First-principles data

According to r²SCAN, a neutral Ti vacancy (V<sub>Ti</sub>) in cubic TiRhCoZn (space group F-43m) (32-atom cell) has a DOS near E<sub>F</sub> (about ±0.4 eV) of 0.469 states/eV per atom.
According to LDA, a substitutional Mn impurity at the Al site (Mn<sub>Al</sub>) (next to 6 Al and 6 Co) in hexagonal Co<sub>2</sub>Al<sub>5</sub> (space group P6<sub>3</sub>/mmc) (1 in 20) has a DOS near E<sub>F</sub> (about ±0.4 eV) of 0.358 states/eV per atom, a spin polarization near the Fermi level of 3.00 %, a total spin moment per cell of 3.135 μB and a largest atomic spin magnetic moment of 2.458 μB.
According to r2SCAN+SOC, a neutral Pd vacancy (V<sub>Pd</sub>) (site 2 of 2) in tetragonal Pd<sub>3</sub>Au<sub>12</sub>In (space group P4/mmm) (32-atom cell) has a DOS near E<sub>F</sub> (about ±0.4 eV) of 0.304 states/eV per atom.
At the GGA-PBEsol level, a substitutional Ru dopant (Ru<sub>Ag</sub>) in cubic silver (Ag) (space group Fm-3m) (1 in 27) (remark: doubtful) shows a DOS near E<sub>F</sub> (about ±0.4 eV) of 0.375 states/eV per atom.
According to GGA-PBEsol, a neutral interstitial C atom (C<sub>i</sub>) in orthorhombic CuMn<sub>2</sub>Ge<sub>2</sub> (space group Pmma) (30-atom cell) has a DOS near E<sub>F</sub> (about ±0.4 eV) of 0.593 states/eV per atom, a spin polarization near the Fermi level of -13.76 %, a total spin moment per cell of 17.8 μB and a largest atomic spin magnetic moment of 2.015 μB.
At the WC level, Sc7TaAg4Zn4 (space group C2/m) (far pair) shows a DOS near E<sub>F</sub> (about ±0.4 eV) of 0.914 states/eV per atom.
At the GGA-PBEsol level, a neutral Ni-on-Mg antisite in MgNi9Sb2 (space group P4/mmm) (48-atom cell) shows a DOS near E<sub>F</sub> (about ±0.4 eV) of 0.918 states/eV per atom, a spin polarization near the Fermi level of -14.83 %, a total spin moment per cell of 3.56 μB and a largest atomic spin magnetic moment of 0.656 μB.
According to v2-sregTM, BaZnSi (space group P63/mmc) has a DOS near E<sub>F</sub> (about ±0.4 eV) of 0.388 states/eV per atom.
According to r²SCAN, a neutral Sb vacancy (V<sub>Sb</sub>) in hexagonal Zr<sub>5</sub>Sb<sub>3</sub>P (space group P6<sub>3</sub>/mcm) (36-atom cell) has a DOS near E<sub>F</sub> (about ±0.4 eV) of 0.539 states/eV per atom.
According to r2SCAN+rVV10, Zr substituting for Hf in HfNi2Cu (space group I4/mmm) (1 in 8) has a DOS near E<sub>F</sub> (about ±0.4 eV) of 0.386 states/eV per atom.
According to HISS, a neutral Si-on-Mg antisite defect (Si<sub>Mg</sub>) in tetragonal MgNiSi (space group I4/mmm) (30-atom cell) has a DOS near E<sub>F</sub> (about ±0.4 eV) of 0.272 states/eV per atom.
According to r²SCAN, a substitutional Sn impurity at the Ga site (Sn<sub>Ga</sub>) (10-fold site) in orthorhombic La<sub>3</sub>Ga<sub>3</sub>Al<sub>8</sub> (space group Immm) (1 in 9) has a DOS near E<sub>F</sub> (about ±0.4 eV) of 0.342 states/eV per atom.
According to GGA-PBEsol, a neutral Se vacancy (site 1 of 2) in Pd3NiSe6 (space group R3) (30-atom cell) has a DOS near E<sub>F</sub> (about ±0.4 eV) of 0.552 states/eV per atom.
At the r²SCAN level, a substitutional In impurity at the Ag site (In<sub>Ag</sub>) in hexagonal TiAg<sub>2</sub> (space group P6/mmm) (1 in 18) shows a DOS near E<sub>F</sub> (about ±0.4 eV) of 0.685 states/eV per atom.
According to r2SCAN+SOC, a substitutional Si impurity at the Cu site (Si<sub>Cu</sub>) in B2 PdCu (space group Pm-3m) (25% Si) has a DOS near E<sub>F</sub> (about ±0.4 eV) of 0.369 states/eV per atom.
According to GGA-PBEsol, orthorhombic Ba<sub>2</sub>SrAg (space group Pnma) has a DOS near E<sub>F</sub> (about ±0.4 eV) of 1.161 states/eV per atom.
At the HISS level, orthorhombic Sc<sub>4</sub>SnSe<sub>2</sub>S (space group Imma) shows a DOS near E<sub>F</sub> (about ±0.4 eV) of 0.328 states/eV per atom and an enthalpy of mixing ΔH<sub>mix</sub> from the Cmmm end members Sc<sub>4</sub>SnSe<sub>3</sub> and Sc<sub>4</sub>SnS<sub>3</sub> of 18.89 meV per atom.
According to HSE, a neutral Pt-on-Ir antisite defect (Pt<sub>Ir</sub>) in tetragonal YIrPtSi<sub>2</sub> (space group P4/nmm) (40-atom cell) has a DOS near E<sub>F</sub> (about ±0.4 eV) of 0.260 states/eV per atom.
At the LDA level, CaZn4Al2 (space group I4/mmm) shows a DOS near E<sub>F</sub> (about ±0.4 eV) of 0.390 states/eV per atom.
According to r2SCAN-L, Te substituting for Se in Pd5InSe (space group P4/mmm) (1 in 4) has a DOS near E<sub>F</sub> (about ±0.4 eV) of 0.418 states/eV per atom.
At the GGA-PBEsol level, orthorhombic Y<sub>5</sub>Rh<sub>2</sub>Pt (space group Fmmm) shows a DOS near E<sub>F</sub> (about ±0.4 eV) of 0.842 states/eV per atom.
According to r²SCAN, trigonal Ba<sub>3</sub>Sr<sub>3</sub>AgZn<sub>2</sub> (space group P31m) has a DOS near E<sub>F</sub> (about ±0.4 eV) of 1.174 states/eV per atom.
At the r2SCAN+SOC level, a substitutional Zr impurity at the Ti site (Zr<sub>Ti</sub>) in Ni3Sn-type Ti<sub>3</sub>In (1 in 18) shows a DOS near E<sub>F</sub> (about ±0.4 eV) of 1.120 states/eV per atom.
According to r²SCAN, monoclinic CoRhNi<sub>4</sub>Al<sub>8</sub> (space group P2/m) has a DOS near E<sub>F</sub> (about ±0.4 eV) of 0.235 states/eV per atom and an enthalpy of mixing ΔH<sub>mix</sub> from the R-3m end members CoNi<sub>2</sub>Al<sub>4</sub> and RhNi<sub>2</sub>Al<sub>4</sub> of 1.928 meV per atom.